HfZrO4 (P-1), Mg on Hf's site, an ordered alloy, with the pure elements as reservoirs by r2SCAN with HSE06 band edges (remark: not checked against measurements) => midgap formation energy 4.65 eV, stable charge state q at midgap EF -2 e
hexagonal lanthanum oxide (P-3m1), vanadium substituting for La, chemical potentials referenced to the elemental phases by r2SCAN with HSE06 band edges (remark: not checked against measurements) => midgap formation energy 2.74 eV, stable charge state q at midgap EF 2 e
rutile SnO2 (P42/mnm), Sc on Sn's site, with the pure elements as reservoirs by HSE06 (remark: a lower state may be missing; a hybrid suits this metal reservoir poorly; not checked against measurements) => midgap formation energy -3.35 eV, stable charge state q at midgap EF -1 e, defect formation energy at the valence band maximum (q = +1) -2.84 eV, defect formation energy at the valence band maximum (q = 0) -2.48 eV, defect formation energy at the valence band maximum (q = -1) -1.92 eV
β-silicon nitride (P63/m), Nb_Si center, chemical potentials referenced to the elemental phases by rev-vdW-DF2 with HSE06 band edges (remark: not checked against measurements) => midgap formation energy 3.05 eV, stable charge state q at midgap EF 0.00 e
As2Se3 (C2/m), Cr on As's site, on the 4i site with 6 Se neighbours at a mean 2.68 Å, with the pure elements as reservoirs by HSE06 (remark: a hybrid suits this metal reservoir poorly; not checked against measurements) => midgap formation energy -2.27 eV, stable charge state q at midgap EF 0.00 e, defect formation energy at the valence band maximum (q = 0) -2.27 eV
rhombohedral yttrium oxyfluoride, La_Y center, chemical potentials referenced to the elemental phases by HSE06 (remark: a hybrid suits this metal reservoir poorly; not checked against measurements) => midgap formation energy 0.50 eV, stable charge state q at midgap EF 0.00 e, defect formation energy at the valence band maximum (q = 0) 0.50 eV, defect formation energy at the valence band maximum (q = -1) 6.66 eV
B3 aluminum phosphide, Zn_i center, chemical potentials referenced to the elemental phases by HSE06 (remark: a lower state may be missing; not checked against measurements) => midgap formation energy 1.84 eV, stable charge state q at midgap EF 2 e, defect formation energy at the valence band maximum (q = +2) -0.45 eV, defect formation energy at the valence band maximum (q = +1) 1.24 eV, defect formation energy at the valence band maximum (q = 0) 3.08 eV
silicon carbodiimide nitride (Aea2), P_Si center, chemical potentials referenced to the elemental phases by rev-vdW-DF2 with HSE06 band edges (remark: not checked against measurements) => midgap formation energy 2.89 eV, stable charge state q at midgap EF 1 e
cubic boron nitride, La_B center, chemical potentials referenced to the elemental phases by r2SCAN with HSE06 band edges (remark: not converged with the cell's size; not checked against measurements) => midgap formation energy 14.14 eV, stable charge state q at midgap EF 0.00 e
cubic diamond (carbon), Sc_C center, chemical potentials referenced to the elemental phases by r2SCAN with HSE06 band edges (remark: not converged with the cell's size; not checked against measurements) => midgap formation energy 11.47 eV, stable charge state q at midgap EF -1 e
HfO2 (Pca21), interstitial W, with the pure elements as reservoirs by r2SCAN with HSE06 band edges (remark: a lower state may be missing; not checked against measurements) => midgap formation energy 6.49 eV, stable charge state q at midgap EF 2 e
3C-silicon carbide, Mo_i center, chemical potentials referenced to the elemental phases by rev-vdW-DF2 with HSE06 band edges (remark: a lower state may be missing; not checked against measurements) => midgap formation energy 8.85 eV, stable charge state q at midgap EF 1 e
diamond cubic Si (Fd-3m), O on Si's site, with the pure elements as reservoirs by rev-vdW-DF2 with HSE06 band edges (remark: not checked against measurements) => midgap formation energy -0.78 eV, stable charge state q at midgap EF 0.00 e
tetragonal barium titanate (P4mm), Cu_Ti center, chemical potentials referenced to the elemental phases by rev-vdW-DF2 with HSE06 band edges (remark: the perfect host is probably unstable at 0 K; not checked against measurements) => midgap formation energy 8.56 eV, stable charge state q at midgap EF -2 e
zinc-blende CdS (F-43m), interstitial Ta, with the pure elements as reservoirs by HSE06 (remark: a lower state may be missing; a hybrid suits this metal reservoir poorly; not checked against measurements) => midgap formation energy 2.37 eV, stable charge state q at midgap EF 4 e, defect formation energy at the valence band maximum (q = +4) -1.85 eV, defect formation energy at the valence band maximum (q = +2) 0.56 eV, defect formation energy at the valence band maximum (q = +1) 2.41 eV
ordered Ge0.25Si0.75 (P-4m2), Ag_i center, ordered alloy, chemical potentials referenced to the elemental phases by HSE06 (remark: a lower state may be missing; not checked against measurements) => midgap formation energy 2.27 eV, stable charge state q at midgap EF 1 e, defect formation energy at the valence band maximum (q = +1) 1.80 eV, defect formation energy at the valence band maximum (q = 0) 2.69 eV